a crystalline Au3Ta electrode on a-HfO2, interfacial oxygen 4.5 nm⁻² was studied in r²SCAN (remark: a learned potential made the glass; this method failed its lab check), where its Φ_m,eff equals 5.420 eV.

Bi(01-12) grown on NbGe2(10-10) was studied in r2SCAN+rVV10, where its W_sep equals 1.33 J m-2, its minimum atom–atom distance between film and substrate equals 2.78 Å and its junction contact potential equals 0.20 eV.

Pd(001) on BaWO4(001) (scheelite structure) was studied in r2SCAN+rVV10, where its interfacial separation equals 2.11 Å.

Within HSE06, the InGaAs2(112) [zincblende (110)]/AlInP2(112) [zincblende (110)] heterojunction (remark: not checked against measurements) is found to have a VBM of InGaAs2 relative to AlInP2 of 0.73 eV and a CBM of InGaAs2 relative to AlInP2 of -0.87 eV.

Within r2SCAN+rVV10, NdSe(100) grown on Ta2Si(101) is found to have a W_sep of 1.85 J m-2, a minimum atom–atom distance between film and substrate of 2.68 Å and a junction contact potential of -1.44 eV.

Y(0001) on N-ended Ta2N(0001) (ε-Fe2N structure) was studied in r2SCAN+rVV10, where its interfacial separation equals 1.40 Å.

Within r2SCAN+rVV10, AgGaSe2(110) grown on CdGeAs2(110), coincidence cell 3 is found to have a W_sep of 0.66 J m-2, a d_min across the interface of 2.40 Å and an interfacial dipole step Δ_dip of 0.18 eV.

Within HSE06, Pt impurity at the Ni site of the NiGe(001)/Ge(001) heterointerface (1.03×10¹⁴ cm⁻²) (remark: the Fermi level reaches a band edge; an idealized interface; the same calculation in r2SCAN failed its lab check) is found to have an electron SBH of 0.72 eV and a hole Schottky barrier height of 0.02 eV.

monolayer MoTeSe stacked on monolayer HfSe2 was studied in r2SCAN+rVV10, where its interlayer adhesion energy equals 15.48 meV Å⁻², its interlayer spacing equals 3.481 Å and its interfacial dipole shift equals -0.023 eV.

Within r2SCAN+rVV10 with HSE06 band edges, Ba2CaWO6(101) with a PdTe2(0001) overlayer (remark: this method failed a lab check: a barrier's change between two metals on one substrate) is found to have an electron injection barrier of 3.47 eV and a hole injection barrier of 0.77 eV.

the ZnSnP2(110)/GaP(110) heterojunction was studied in r2SCAN+rVV10 with HSE06 band edges (remark: not checked against measurements), where its VBM of ZnSnP2 relative to GaP equals 0.15 eV and its CBM of ZnSnP2 relative to GaP equals -0.34 eV.

Within r2SCAN with HSE06 band edges, Pt3Zn on Ge(111) (remark: this method failed its lab check) is found to have an electron injection barrier of 0.76 eV and a hole injection barrier of -0.10 eV.

Within r2SCAN+rVV10, Pt(111) grown on HfIr3(111) is found to have a W_sep of 5.24 J m-2, a minimum atom–atom distance between film and substrate of 2.72 Å and a junction contact potential of 0.94 eV.

Within r2SCAN+rVV10, Na(110) on top of ZrN(001) (rock salt structure) is found to have a W_sep of 0.72 J m-2, a min(W_sep, 2γ_metal) of 0.53 J m-2, a contact angle of 0 ° and an interfacial separation of 2.70 Å.

Cu(111) on top of SiO2(001) (α-cristobalite structure) was studied in r2SCAN+rVV10 with HSE06 band edges, where its electron injection barrier equals 3.47 eV. As measured, Cu on SiO2 (amorphous) has a Schottky barrier for electrons of 3.75 eV (film, MOS capacitance-voltage).

Within r²SCAN, crystalline Nb on amorphous Al2O3 (remark: a learned potential made the glass; this method failed its lab check) is found to have a Φ_m,eff of 4.088 eV.

Within r²SCAN, Hf2Cu/c-BN(001) is found to have an interface energy of 2.39 J m-2.

Within r2SCAN+rVV10 with HSE06 band edges, BaS(100) with a Cu15Si4(100) overlayer (remark: this method failed a lab check: a barrier's change between two metals on one substrate) is found to have an electron injection barrier of 0.67 eV and a hole injection barrier of 2.39 eV.

ZnS0.25Se0.25Te0.5/Hg0.3125Mg0.6875S0.875Te0.125, coherently strained to (001)-oriented Zn0.125Cd0.875S was studied in HSE06 + spin-orbit coupling, where its CBM of Hg0.3125Mg0.6875S0.875Te0.125 relative to ZnS0.25Se0.25Te0.5 equals -0.773 eV, its VBM of ZnS0.25Se0.25Te0.5 relative to Hg0.3125Mg0.6875S0.875Te0.125 equals 0.806 eV, its computed band gap E_g of ZnS0.25Se0.25Te0.5 equals 2.059 eV and its computed band gap E_g of Hg0.3125Mg0.6875S0.875Te0.125 equals 2.092 eV.

Pb(001) on top of W2B(101) (CuAl2 structure) was studied in r2SCAN+rVV10, where its W_sep equals 2.24 J m-2, its min(W_sep, 2γ_metal) equals 0.93 J m-2, its contact angle equals 0 ° and its interfacial separation equals 1.95 Å.

Within r²SCAN, GdB6/Ge(110) is found to have an interface energy of 1.23 J m-2.

AuSn4(010) grown on cubic GeTe(100) was studied in r2SCAN+rVV10 (remark: this method failed a lab check: work of separation), where its W_sep equals 0.55 J m-2.

Within r2SCAN+rVV10 with HSE06 band edges, HfS2(0001) with an Ag(111) overlayer (remark: this method failed a lab check: a barrier's change between two metals on one substrate) is found to have an electron injection barrier of 0.22 eV and a hole injection barrier of 1.62 eV.

Within r2SCAN with HSE06 band edges, Y/ZnTe(001) (remark: this method failed a lab check: a barrier's change between two contacts on one III–V crystal; this method failed a lab check: a barrier's change between two nitrides or other such compounds on Si or Ge) is found to have an electron injection barrier of 0.71 eV and a hole injection barrier of 1.25 eV.

Within r2SCAN+rVV10, HgCdTe2(001) [zincblende (100)] grown on Li3Sb(100) is found to have a W_sep of 1.27 J m-2, a minimum atom–atom distance between film and substrate of 2.74 Å and an interface dipole (ID) of 1.53 eV.

Within HSE06 + spin-orbit coupling, Al0.625Ga0.375As0.0625Sb0.9375/AlAs0.0625Sb0.9375, coherently strained to (001)-oriented GaSb is found to have a CBM of AlAs0.0625Sb0.9375 relative to Al0.625Ga0.375As0.0625Sb0.9375 of 0.000 eV, a VBM of Al0.625Ga0.375As0.0625Sb0.9375 relative to AlAs0.0625Sb0.9375 of 0.172 eV, a computed band gap E_g of Al0.625Ga0.375As0.0625Sb0.9375 of 1.330 eV and a computed band gap E_g of AlAs0.0625Sb0.9375 of 1.502 eV.

Within HSE06 + spin-orbit coupling, Zn0.375Mg0.625Te/MgSe0.5625Te0.4375, coherently strained to (001)-oriented MgSe0.5625Te0.4375 is found to have a CBM of MgSe0.5625Te0.4375 relative to Zn0.375Mg0.625Te of -0.275 eV, a VBM of Zn0.375Mg0.625Te relative to MgSe0.5625Te0.4375 of 0.650 eV, a computed band gap E_g of Zn0.375Mg0.625Te of 2.525 eV and a computed band gap E_g of MgSe0.5625Te0.4375 of 2.900 eV.

Zr(0001) on top of TiSi(001) (FeB structure) was studied in r2SCAN+rVV10 (remark: this method failed its lab check), where its W_sep equals 3.44 J m-2, its min(W_sep, 2γ_metal) equals 3.44 J m-2 and its contact angle equals 40 °.

AgMg(110) on B-ended HfB2(0001) (aluminium diboride structure) was studied in r2SCAN+rVV10, where its W_sep equals 3.21 J m-2, its min(W_sep, 2γ_metal) equals 2.18 J m-2, its contact angle equals 0 ° and its interfacial separation equals 2.02 Å.

Within r²SCAN, substitutional Se on the Si site at the C49-TiSi2(021)/Si(110) interface (1.19×10¹⁴ cm⁻²) (remark: another sort of site lies lower; the contact is strongly strained; an idealized interface; this method failed its lab check) is found to have a segregation energy from bulk Si of -2.16 eV, an energy change on moving the dopant from bulk C49-TiSi2 to the interface of -1.48 eV and a transfer energy of the impurity from bulk Si to bulk C49-TiSi2 of -0.68 eV.

Within r2SCAN with HSE06 band edges, ZrRh3/Si(111) (remark: this method failed its lab check) is found to have an electron injection barrier of 0.62 eV and a hole injection barrier of 0.50 eV.

InP/ZnSe0.4375Te0.5625 on InP(110) was studied in HSE06 + spin-orbit coupling (remark: this method failed a lab check: barrier for electrons), where its CBM of ZnSe0.4375Te0.5625 relative to InP equals 0.612 eV.